First-principles data

| Compound | Space group | Method | Result |
|---|---|---|---|
| Sr4Cr3O9 | C2 | r²SCAN+U | crystallographic density D_x 5.16 g/cc; energy above the convex hull of competing phases 10 meV atom⁻¹ |
| YSb3S6 | P21/m | hybrid DFT (HSE06) | calculated smallest direct gap 1.56 eV |